{"formula": "CuAl", "sg": "Pm3̄m", "xc": "DFT (LDA)", "density of states within about 0.4 eV of the Fermi level [states/eV per atom]": 0.316}